formula  space group  case  theory  remark  result
ZnO  Pm-3m  -  optPBE-vdW  -  mean density of states in a window of roughly ±0.2 eV centred on EF 0.375 states/eV per atom; ⟨vF⟩ 1.444 10⁵ m/s
UNiP2  P4/nmm  -  rMS-RPBEl  -  mean density of states in a window of roughly ±0.2 eV centred on EF 1.208 states/eV per atom; spin polarization near EF 70.24 %; maximum site-projected spin moment 1.325 μ_B
Ag2PdMg4  R-3m  -  r2SCAN  -  mean density of states in a window of roughly ±0.2 eV centred on EF 0.337 states/eV per atom
V6WFe  Amm2  +1% biaxial strain in the (001) plane  PBEsol  -  mean density of states in a window of roughly ±0.2 eV centred on EF 1.047 states/eV per atom; strain energy 2.089 meV atom⁻¹; ⟨σ∥⟩ (tension positive) 2.668 GPa
Al3RhHg2  R-3m  under 10 GPa pressure  r2SCAN  -  mean density of states in a window of roughly ±0.2 eV centred on EF 0.249 states/eV per atom; Hill shear modulus 49.12 GPa; Hill-averaged Young's modulus 132.7 GPa; elastic modulus C11 188.8 GPa; elastic modulus C12 110.5 GPa; elastic modulus C13 110.5 GPa
GaYGe  P63/mmc  -  AM05  -  mean density of states in a window of roughly ±0.2 eV centred on EF 0.317 states/eV per atom
NiCu5Sn2  Pmm2  -  TPSS  -  mean density of states in a window of roughly ±0.2 eV centred on EF 0.341 states/eV per atom
Pt5Au  Cmmm  -  HSE06  -  mean density of states in a window of roughly ±0.2 eV centred on EF 0.779 states/eV per atom
PtRh2Sc3  P4/mmm  -  LDA (VWN)  doubtful: the k-mesh, or the interpolation on it, may be too coarse  mean density of states in a window of roughly ±0.2 eV centred on EF 0.480 states/eV per atom
AlGa3N2As2  P3m1  -  PBEsol  -  mean density of states in a window of roughly ±0.2 eV centred on EF 0.073 states/eV per atom
Fe4MnV5  P4/mmm  (001) plane strained biaxially by +3%  MGGAC  doubtful  mean density of states in a window of roughly ±0.2 eV centred on EF 0.873 states/eV per atom; spin polarization near EF 30.49 %; maximum site-projected spin moment 2.176 μ_B
In2ZnPdIr2Ti3  Amm2  -  PBEsol  -  mean density of states in a window of roughly ±0.2 eV centred on EF 0.596 states/eV per atom
Cd2Sn2Se3Te  Amm2  on the lattice of Pb2Sn2Se3Te  rVV10  -  mean density of states in a window of roughly ±0.2 eV centred on EF 0.194 states/eV per atom
CrMo5  C2/m  +1% [010] uniaxial strain, lateral dimensions fixed  OFR2  -  mean density of states in a window of roughly ±0.2 eV centred on EF 0.631 states/eV per atom
GaAgZr  P63/mmc  at the lattice parameters of ZrCuGa  optB88-vdW  -  mean density of states in a window of roughly ±0.2 eV centred on EF 0.775 states/eV per atom
Zr4C2AsO  R-3m  -  PBEsol  -  mean density of states in a window of roughly ±0.2 eV centred on EF 0.407 states/eV per atom
V2Ti2CN3  Cmmm  -  TM  -  mean density of states in a window of roughly ±0.2 eV centred on EF 0.515 states/eV per atom
Ag4TeS5  I4/m  -  PBEsol  -  mean density of states in a window of roughly ±0.2 eV centred on EF 0.463 states/eV per atom
Ga2As2Se3Te3  P2/m  -  MS0  -  mean density of states in a window of roughly ±0.2 eV centred on EF 0.354 states/eV per atom
La2Zn5Al3  P-4m2  at 1.5 GPa  SOGGA  doubtful  mean density of states in a window of roughly ±0.2 eV centred on EF 0.382 states/eV per atom
AmOBr  P4/nmm  -  MS-B86bl  doubtful  mean density of states in a window of roughly ±0.2 eV centred on EF 1.663 states/eV per atom; spin polarization near EF 100 %
In2KAgO2  Cm  -  LAK  -  mean density of states in a window of roughly ±0.2 eV centred on EF 0.260 states/eV per atom
Ti3HfC3Si  R3m  +1% [0001] uniaxial strain, lateral dimensions fixed  LDA  -  mean density of states in a window of roughly ±0.2 eV centred on EF 0.310 states/eV per atom
Sn2Mn3S3Se2  R3m  on the lattice of Sn2Cd3S3Se2  r2SCAN  -  mean density of states in a window of roughly ±0.2 eV centred on EF 0.168 states/eV per atom; spin polarization near EF 21.77 %; maximum site-projected spin moment 4.468 μ_B
Ga4Ca2Na  Immm  -  WC  -  mean density of states in a window of roughly ±0.2 eV centred on EF 0.453 states/eV per atom
SnNiRhCeSb  P4/nmm  -  r2SCAN  doubtful: the cell isn't fully relaxed  mean density of states in a window of roughly ±0.2 eV centred on EF 0.690 states/eV per atom; spin polarization near EF 28.12 %; maximum site-projected spin moment 0.928 μ_B
FeSi-type AlPt  -  ε_[001] = -0.8%, uniaxial  WC  -  mean density of states in a window of roughly ±0.2 eV centred on EF 0.207 states/eV per atom
SnAu2Mn  Fm-3m  ε_[111] = -1.5%, uniaxial  MS1  -  mean density of states in a window of roughly ±0.2 eV centred on EF 0.254 states/eV per atom; ⟨vF⟩ 9.385 10⁵ m/s; spin polarization near EF -32.33 %; maximum site-projected spin moment 4.156 μ_B
Ru2BaSiP  I4mm  ε_[001] = -3%, uniaxial  r2SCAN  -  mean density of states in a window of roughly ±0.2 eV centred on EF 0.392 states/eV per atom; strain energy 3.424 meV atom⁻¹; axial stress under uniaxial loading (tensile positive) -1.916 GPa
MoTe2  -  sheet  PBEsol  -  mean density of states in a window of roughly ±0.2 eV centred on EF 0.260 states/eV per atom
scandium disilicide  I4/mmm  -  PBEsol  -  mean density of states in a window of roughly ±0.2 eV centred on EF 0.985 states/eV per atom; ⟨vF⟩ 4.105 10⁵ m/s; E − E(Cmcm) 234.0 meV atom⁻¹
famatinite-type Cu3AsSe4  -  shear strain of +3.6% between the [100] and [001] directions  PBEsol  -  mean density of states in a window of roughly ±0.2 eV centred on EF 0.342 states/eV per atom; strain energy 2.848 meV atom⁻¹; shearing stress (τ) 1.169 GPa